r2SCAN on HSE06 geometries predicts that silver at an interstitial site (Ag(i)) in monoclinic HfO2 (charge 0, spin 1/2, about C1 symmetry, nucleus: O with 4 Hf at 2.11 to 2.32 Å, 2.9 Å from the atom with the most spin) (remark: this charge is never the stable one; in a test radical the isotropic part was over 25% off the all-electron value) has an isotropic ¹⁷O HFCC of -16.6 MHz and a ¹⁷O anisotropic HFCC A_aniso (A∥ = A_iso + 2A_aniso) of -6.97 MHz.